hexagonal tungsten molybdenum nitride (W5Mo2N7) in #187 (uniaxially strained by -1% along [0001]) was studied in MS2, where its density of states N(E) averaged over approximately EF ± 0.4 eV equals 0.524 states/eV per atom.
Within HSE06@PBE, tetragonal YGe2NbO8 in #82 (uniaxially strained by +2% along [100]) is found to have a theoretical smallest direct gap of 4.926 eV.
Within PET-OMAD-S+D3(BJ) (machine-learned potential), WMoS2Se2 in P-6m2 (+0.5% biaxial strain in the (0001) plane) is found to have a strain energy Es of 0.741 meV atom⁻¹ and an avg. in-plane stress (+ = tension) of 1.346 GPa.
Within PBE+D3(BJ), trigonal LiGaSSe in #156 is found to have a ρ of 3.865 g/cm^3, a ⟨dNN⟩ of 2.411 angstrom, a lattice parameter a of 3.825 angstrom, a c lattice constant of 12.73 angstrom and an average distance from the Li site to its 4 nearest neighbors of 2.429 angstrom.